First-principles data

We ran MEAM (force field) on a Co2Pd(10-10) slab (P63/mmc) (7.2 Å film) and found that its surface energy is 1.98 J/m2.
When a L12 Ag3Au(111) slab (9.6 Å film) is calculated with WC (remark: doubtful: it includes the strain energy of another functional's geometry), the surface energy is 1.01 J/m2.
We ran PBEsol on an AlAs3GaIn(100) slab (Imm2) (10.3 Å film) and found that its surface energy is 0.67 J/m2.
When a Co2GeSi(001) slab (P21) (9.1 Å film) is calculated with PBEsol (remark: doubtful: it includes the strain energy of another functional's geometry), the surface energy is 2.33 J/m2.
We ran revPBE+D3(BJ) on the (010) surface of Cd4SSe3 (Cm) (10.6 Å film) (remark: doubtful: it includes the strain energy of another functional's geometry) and found that its surface energy is 0.58 J/m2.
We ran PBEsol on a wolframite-type NiO4W(001) slab (7.3 Å film) (remark: not the ground state) and found that its surface energy is 1.39 J/m2.
When a HgS4Zn3(11-20) slab (P3m1) (3.9 Å film) is calculated with PBEsol, the surface energy is 0.30 J/m2.
We ran PBE on a C54 Si2Ti(100) slab (6.0 Å film) (remark: doubtful: it includes the strain energy of another functional's geometry) and found that its surface energy is 2.14 J/m2.
We ran SevenNet-l3i5 (machine-learned potential) on a GaInO3(0001) slab (R-3) (14.1 Å film) and found that its surface energy is 0.98 J/m2.
We ran r²SCAN on an O5TaV(100) slab (Pmn21) (3.8 Å film) and found that its surface energy is 0.60 J/m2.
When a GeSi3W2(010) slab (Amm2) (4.6 Å film) is calculated with PBE, the surface energy is 2.00 J/m2.
We ran SevenNet-0 (machine-learned potential) on an Al2In2OS5(100) slab (C2) (4.5 Å film) and found that its surface energy is 0.42 J/m2.
We ran PBE on a NbP(110) slab (I41md) (4.7 Å film) and found that its surface energy is 1.99 J/m2.
We ran LAK on the (10-10) surface of wurtzite CdSe (P63mc) (14.8 Å film) (remark: doubtful: it includes the strain energy of another functional's geometry) and found that its surface energy is 0.35 J/m2.
We ran r²SCAN on a LaY(10-10) slab (P63/mmc) (9.6 Å film) (remark: doubtful: it includes the strain energy of another functional's geometry) and found that its surface energy is 0.94 J/m2.
We ran RPBE+D3 on the (010) surface of In2AlPAs2 (Cm) (6.3 Å film) (remark: doubtful: it includes the strain energy of another functional's geometry) and found that its surface energy is 0.74 J/m2.
We ran PW91 on the (001) surface plane of galena (PbS) (Fm-3m) (15.0 Å film) (remark: doubtful: it includes the strain energy of another functional's geometry) and found that its surface energy is 0.20 J/m2.
We ran BLYP on a Cu(111) slab (16.4 Å film) (remark: doubtful: it includes the strain energy of another functional's geometry) and found that its surface energy is 0.70 J/m2. In the lab, Cu (Fm-3m) shows a mean surface energy of 1.65 J/m² (solid-vapour).
When a LaSi2Ti(110) slab (Pmn21) (10.1 Å film) is calculated with PET-OMat-S (machine-learned potential), the surface energy is 0.92 J/m2.
We ran MACE-MPA-0+D3(BJ) (machine-learned potential) on an In2O3(100) slab (Pbcn) (16.0 Å film) and found that its surface energy is 1.41 J/m2.
When an ILiOPb(010) slab (C2/m) (6.1 Å film) is calculated with MACE-MPA-0 (machine-learned potential), the surface energy is 0.23 J/m2.
We ran LDA on a B2 AlCo(110) slab (Pm-3m) (6.0 Å film) (remark: doubtful: it includes the strain energy of another functional's geometry) and found that its surface energy is 2.58 J/m2.
We ran PET-OMat-S (machine-learned potential) on an A-La2O3(0001) slab (6.0 Å film) and found that its surface energy is 0.65 J/m2.
We ran MACE-MPA-0 (machine-learned potential) on the (101) surface of PdPb2 (I4/mcm) (11.3 Å film) and found that its surface energy is 0.49 J/m2.
When a MnO4W(001) slab (P2/c) (5.0 Å film) is calculated with PW91 (remark: doubtful: it includes the strain energy of another functional's geometry), the surface energy is 0.61 J/m2.
When a C11b Ge2Mo(101) slab (6.2 Å film) is calculated with r²SCAN (remark: doubtful: it includes the strain energy of another functional's geometry), the surface energy is 1.73 J/m2.
When a L10 FeNi(110) slab (3.5 Å film) is calculated with PBEsol, the surface energy is 2.68 J/m2.
When a GaO3Sc(11-20) slab (R3c) (10.3 Å film) is calculated with r²SCAN (remark: doubtful: it includes the strain energy of another functional's geometry), the surface energy is 1.48 J/m2.
We ran PW91 on a CaMgSi(001) slab (Pnma) (16.5 Å film) (remark: doubtful: it includes the strain energy of another functional's geometry) and found that its surface energy is 0.86 J/m2.
We ran PBE+D3(BJ) on an AlInPSb(11-20) slab (R3m) (8.6 Å film) (remark: doubtful: it includes the strain energy of another functional's geometry) and found that its surface energy is 0.73 J/m2.
We ran PBEsol on a CeOPRu(100) slab (P4/nmm) (7.9 Å film) and found that its surface energy is 1.76 J/m2.
When an AsBiInSb(11-20) slab (R3m) (6.2 Å film) is calculated with r²SCAN, the surface energy is 0.37 J/m2.